First-principles data

Crystal; Space group; Case; Functional; Strain normal to the (001) plane [%]
tetragonal KLaTi₂O₆; P4/mmm, No. 123; biaxial ε_∥ = -1.2%, (001) plane; PBEsol; 0.898
tetragonal MgPbBi₂; P4/mmm, No. 123; biaxial ε_∥ = -1.2%, (001) plane; PBEsol; 1.196
tetragonal MgCdSn₂P₄; I4̄, No. 82; biaxial ε_∥ = +3%, (001) plane; PBEsol; -3.780
tetragonal NaLaZr₂O₆; I4̄2m, No. 121; biaxial ε_∥ = -1.5%, (001) plane; PBE; 0.987
Re3Ir; I4/mmm; -2% biaxial strain in the (001) plane; r2SCAN; 1.685
tetragonal CuAgAl₂Se₄; I4̄, No. 82; biaxial ε_∥ = -2%, (001) plane; PBEsol; 2.661
tetragonal PdPb₂; I4/mcm, No. 140; biaxial ε_∥ = -0.5%, (001) plane; r2SCAN; 0.538
CuAu-ordered Ga2PAs; P-4m2; -0.5% biaxial strain in the (001) plane; PBE; 0.419
matlockite PbFCl; -; biaxial ε_∥ = -1.5%, (001) plane; PBE; 2.301
Ta2Si; I4/mcm; +1.5% biaxial strain in the (001) plane; PBEsol; -1.154
tetragonal HfGeO₄; I4₁/a, No. 88; biaxial ε_∥ = -3%, (001) plane; PBEsol; 2.698
tetragonal TiNiCuAl; P4mm, No. 99; biaxial ε_∥ = -1.2%, (001) plane; PBE; 1.702
tetragonal ReMoO₆; P4/mmm, No. 123; biaxial ε_∥ = +1.6%, (001) plane; PBEsol; -0.253
tetragonal NaZnAs; P4/nmm, No. 129; biaxial ε_∥ = +2.25%, (001) plane; PBEsol; -1.477
tetragonal Ti₂HfCN₂; I4mm, No. 107; biaxial ε_∥ = +2.4%, (001) plane; PBEsol; -1.007
tetragonal In₂GaAlP₄; P4̄m2, No. 115; biaxial ε_∥ = -0.5%, (001) plane; r2SCAN; 0.516